Simulation summary

r2SCAN on r2SCAN+rVV10 geometries run on hydroxylated monoclinic HfO2(-111), with 2.3 terminal OH and 2.3 bridging OH per nm², intact adsorbed MeSO3H, coverage 0.76 per nm² (remark: at best metastable, as a reacted form is lower) finished: change in the vacuum energy level from the adsorbate-free to the adsorbate-covered surface = -0.97 eV
r2SCAN on r2SCAN+rVV10 geometries run on bare Si(100), with buckled dimers (p(2×2)), reacted GaMe3 (split into C2H6Ga (on Si) and CH3 (on Si)), coverage 0.85 per nm² (remark: other products may be lower) finished: change in the vacuum energy level from the adsorbate-free to the adsorbate-covered surface = -0.56 eV
r2SCAN on r2SCAN+rVV10 geometries run on a-Al₂O₃ functionalized with OH at 7.2 groups/nm², intact adsorbed TiBr4, coverage 0.90 per nm² (remark: one small patch, and a learned potential made the glass; the surface is metastable, as it has a lower form; partly dissociated, with a bond stretched by over 18%; a bond of the surface opens) finished: change in the vacuum energy level from the adsorbate-free to the adsorbate-covered surface = 1.17 eV
r2SCAN on r2SCAN+rVV10 geometries run on α-cristobalite SiO₂(101) with 4.9 Q³ silanols/nm², adsorbed product of the step O-H* + SiMe3(NC4H8) → O-SiMe2(NC4H8)* + CH4, coverage 0.61 per nm² (remark: the product may have lower forms) finished: change in the vacuum energy level from the adsorbate-free to the adsorbate-covered surface = -0.65 eV
r2SCAN on r2SCAN+rVV10 geometries run on β-Si3N4(0001) with 6.0 Si-H and 6.0 NH per nm², reacted atomic O (turned into OH (with H from the slab, on Si)), coverage 0.67 per nm² (remark: other products may be lower) finished: change in the vacuum energy level from the adsorbate-free to the adsorbate-covered surface = 0.21 eV